First-principles data

With rev-vdW-DF2, we obtain for CH3 adsorbed on Mo(110) precovered with 10.7 F per nm² (1.12 nm² cell) (remark: the layer has a lower arrangement that the search missed) a d(C_ads–Mo_surf), shortest of 2.32 Å and a C–H bond distance in the adsorbate of 1.11 Å.
With r2SCAN+rVV10, we obtain for benzene adsorbed on bare β-Mo2N(001) (coverage 0.69 per nm², intact) (remark: the surface is metastable, as it has a lower form) a length of the shortest adsorbate-to-surface C-Mo bond of 2.23 Å and a largest C-C bond length change, adsorbed minus free molecule of 0.083 Å.